First-principles data

[rev-vdW-DF2] adsorbed SiFI3 on the Mo–Si-terminated t-MoSi2(110) surface (t = tetragonal): shortest adsorbate-surface Si-Si bond length = 2.55 Å, nearest surface Mo distance from adsorbate I = 2.84 Å, F-Si bond length of the adsorbed species = 1.63 Å, Si-I bond length of the adsorbed species = 2.71 Å